First-principles data

RhTiTaO₆ (P4₂nm)
functional: r2SCAN+U
magnetic moment per atom: 0.0 μ_B/atom

beta-GaAlO₃, temperature: 300
functional: Boltzmann equation in r2SCAN
avg. lattice thermal conductivity (LTC) at 300 K with the r2SCAN meta-GGA: 26.5 W/mK
300 K lattice thermal conductivity (LTC) in the lowest-κ direction from r2SCAN Boltzmann transport calculations: 19.20 W/mK
max/min LTC anisotropy at 300 K (DFT-r2SCAN + BTE): 1.93
average relative linewidth ⟨Γ/ω⟩ at 300 K from the r2SCAN phonon Boltzmann equation: 0.90 %
coherence fraction κC/(κP + κC) at 300 K from r2SCAN BTE calculations: 1.00 %

Al2GeSe (I-42d), (102) surface
functional: DFT-r2SCAN
surface energy per unit area: 0.8 J/m^2

Cs₃In₁₀Sb₇ (Cc)
functional: r2SCAN+rVV10
mean atomic volume: 35 Å³ per atom

LiBa₃Nb₂O₅(BO₃)₂F (Imm2)
functional: DFT-r2SCAN
B0: 98 GPa

Y₂O₃ (R-3c), temperature: 300
functional: Boltzmann equation in the hybrid HSE06
HSE06 lattice thermal conductivity κ_lat at 300 K, averaged over x, y and z: 13.1 W/mK
LTC in the most thermally resistive direction at 300 K from the phonon Boltzmann equation at the HSE06 level: 12.50 W/mK
max/min LTC anisotropy at 300 K (DFT-HSE06 + BTE): 1.07
mean relative phonon linewidth at 300 K (BTE, HSE06): 1.65 %
proportion of lattice thermal conductivity due to interband phonon tunnelling at 300 K (Boltzmann transport, HSE06): 2.65 %
measured: Y2O3 (bixbyite, Ia-3): thermal conductivity 13.6 W/(m K) (298 K)

HfNb5Mo6 (P-3m1)
functional: DFT-r2SCAN
formation enthalpy: -0.1 eV atom⁻¹

Zr₃Al₃N (211) (Fd-3m)
functional: DFT-r2SCAN
surface energy per unit area: 1.8 J/m^2

4H-GaN (P63mc)
functional: DFT-HSE06
maximum directional lattice thermal conductivity κ_lat at T = 300 K (BTE with HSE06 force constants): 186.42 W/mK
κL enhancement of the isotopically pure crystal over natural abundance at 300 K in HSE06: 37.9 %

BaLuAgTe3 (Cmcm)
functional: DFT-r2SCAN
shear modulus: 20 GPa
Young's modulus: 51 GPa

LuScAl₂O₆ (Pmn2₁)
functional: DFT-r2SCAN
B0: 225 GPa

MoSiN₄ (R3m)
functional: DFT-r2SCAN
mean atomic volume: 9 Å³ per atom

Ta4MoSe10 (P-3m1)
functional: rev-vdW-DF2
formation enthalpy: -0.7 eV atom⁻¹

Hf2ZrB4C (R-3m)
functional: DFT-r2SCAN
mean atomic volume: 11 Å³ per atom

V₆CoGa (Pm-3)
functional: DFT-r2SCAN
formation enthalpy: -0.2 eV atom⁻¹

Hf3TiO8 (P-43m)
functional: DFT-PBEsol
remark: without LO-TO splitting
maximum zone-center phonon frequency (no LO-TO splitting): 730 cm⁻¹

Cs₄CdGa₁₂Sb₆P₄ (I-43m), temperature: 300
functional: Boltzmann equation in r2SCAN
average relative linewidth ⟨Γ/ω⟩ at 300 K from the r2SCAN phonon Boltzmann equation: 0.89 %

PtIr₂O₆ (P4₂/mnm)
functional: DFT-PBEsol
mean atomic volume: 11 Å³ per atom

GdAu3O6 (P-3m1), (0001) surface
functional: DFT-r2SCAN
surface energy per unit area: 0.7 J/m^2

Sn5PoTe4 (R3m)
functional: DFT-HSE06
calculated bandgap energy: 0.3 eV

Hf₇Zr₈GeO₃₂ (I-42m)
functional: r2SCAN with the gap of HSE06, with independent particles
largest principal refractive index in the long-wavelength limit: 2.13
WDD single-effective-oscillator energy Eo: 10.3 eV

SrGaO₃ (Pm-3m)
functional: DFT-r2SCAN
net transport spin polarization along the majority-spin direction: -100 %
minimum directional plasma frequency: 2.80 eV
free-carrier plasma frequency along the direction where it is highest: 2.80 eV
electron mean free path–resistivity product λρ_0: 16.3 10⁻¹⁶ Ω m²
product of bulk resistivity and mean free path along the most favourable axis: 16.3 10⁻¹⁶ Ω m²
ρ0λ along the worst transport axis: 16.3 10⁻¹⁶ Ω m²

Cs₅NiO₄ (Pbca)
functional: r2SCAN+U
mass per unit volume: 4.92 g cm⁻³
decomposition energy (negative if stable): 33 meV per atom

CaO₂ (Pa-3)
functional: TASK
calculated smallest vertical gap minus fundamental gap at the TASK level: 0.00 eV

Se2S (C2), (110) surface
functional: r2SCAN+rVV10
surface energy per unit area: 0.2 J/m^2

PtGa2V2Te7 (P3m1)
functional: r2SCAN+D4
remark: the magnetic order is undecided
largest atom-resolved magnetic moment: 2.24 Bohr magnetons
magnetization: 0.16 T
Fermi-level spin polarization magnitude: 74 %
min(E_non-FM) − EFM: 0.0 meV per magnetic atom

Na₂ZnTiO₄ (C2), no spin
functional: r2SCAN+U
mass per unit volume: 4.35 g cm⁻³

BiAsO₃ (P-1)
functional: r2SCAN+D4
remark: without LO-TO splitting
maximum zone-center phonon frequency (no LO-TO splitting): 745 cm⁻¹

MgFeSi(PO4)3 (R3c)
functional: r2SCAN+U
formation enthalpy: -2.5 eV atom⁻¹

HgAsP (R3m)
functional: r2SCAN+rVV10
calculated bandgap energy: 0.6 eV

Sc₂SnS₅ (Imm2)
functional: DFT-r2SCAN
shear modulus: 30.8 GPa
Young's modulus: 76.8 GPa

apatite Ca₅(PO₄)₃F
functional: DFT-r2SCAN
mass per unit volume: 3.21 g cm⁻³
decomposition energy (negative if stable): -40 meV per atom
cohesive energy per atom: 5.90 eV atom⁻¹
measured: density 3.18 g/cm³ (fluorapatite, synthetic)